DFT results

At the HSE06 level, BaCa3O4 (barium calcium oxide) in Cmmm (under 3 GPa) shows a theoretical smallest direct gap of 4.321 eV. At the r2SCAN level, Zn4Cd2S5Te in P3 shows a theoretical smallest direct gap of 2.090 eV. At the HSE06+D3(BJ) level, C10H16N4O4 in P21/c shows a theoretical smallest direct gap of 4.926 eV. At the HSE06@PBE level, B4 magnesium selenide (ε = -2.25% along [1-100], all other strain components zero) shows a theoretical smallest direct gap of 3.696 eV. Experimentally, unstrained MgSe (zincblende, F-43m) has a band gap of 4.0 eV. At the HLE17 level, CdSiN2 in I-42d shows a theoretical smallest direct gap of 2.833 eV. According to HSE06, BeCdHgTe3 in P3m1 has a theoretical smallest direct gap of 1.231 eV and a hole mass (harmonic mean over directions) of 0.212 m_e. According to SCAN, TiSi2O6 in C222 has a theoretical smallest direct gap of 4.748 eV. According to HSE06, Ag3YGa2Se6 (silver yttrium gallium selenide) in I-4 has a theoretical smallest direct gap of 1.933 eV. At the HSE06 level, Li3LaAs2 (lithium lanthanum arsenide) in P-3m1 shows a theoretical smallest direct gap of 1.362 eV and a hole mass (harmonic mean over directions) of 0.383 m_e. At the DD-RSH-CAM level, SnLiNO in Pmmn shows a theoretical smallest direct gap of 2.750 eV. According to HSE06, Al2GeTe in I-42d (under 4 GPa) has a theoretical smallest direct gap of 1.534 eV. At the HSE06+D3(BJ) level, C16H6Cl2N4 in P21/c (under 6 GPa) shows a theoretical smallest direct gap of 2.071 eV and a hole mass (harmonic mean over directions) of 1.768 m_e. According to B3PW91, CuVF6 in R-3 has a theoretical smallest direct gap of 1.332 eV. According to PBEsol, ScInO3 (scandium indium oxide) in R-3 has a theoretical smallest direct gap of 3.054 eV. At the HSE06 level, C5FeSe5 in C2/c shows a theoretical smallest direct gap of 2.419 eV and a hole mass (harmonic mean over directions) of 1.085 m_e. At the DD-RSH-CAM level, thiourea phase V (thiocarbamide) shows a theoretical smallest direct gap of 6.529 eV. According to DD-RSH-CAM, Sr2HfPtO6 (strontium hafnium platinum oxide) in C2/m (under 10 GPa) has a theoretical smallest direct gap of 4.791 eV. At the r2SCANh level, Ba2HfSe4 (barium hafnium selenide) in P21/m (applied [100]–[010] shear of +3.38%) shows a theoretical smallest direct gap of 3.104 eV. At the MS-PBEl level, BaZnO2 in P3121 (+2% uniaxial strain along [0001], other dimensions held) shows a theoretical smallest direct gap of 2.646 eV. At the GLLB-SC level, Zn2HgPbTe2Se2 in P1 shows a theoretical smallest direct gap of 1.691 eV. According to HSE06+D3, gamma-indium(II) selenide ((10-10)-plane biaxial strain: -2.4%) has a theoretical smallest direct gap of 1.165 eV, an energy relative to the unstrained cell of 5.493 meV/atom and a mean in-plane stress, positive in tension of -1.263 GPa. When unstrained InSe (rhombohedral, R3m) is measured, the smallest direct gap is 1.35 eV. According to GLLB-SC, PCl5 (phosphorus(V) chloride) in P21/c has a theoretical smallest direct gap of 4.531 eV. According to HSE06, double perovskite Sr2AlTaO6 in Fm-3m (+0.5% biaxial strain in the (110) plane) has a theoretical smallest direct gap of 4.748 eV and a median energy of the optical transitions of 10.58 eV. At the HSE06 level, Hg5Cd2S4Se3 in R3m shows a theoretical smallest direct gap of 0.370 eV.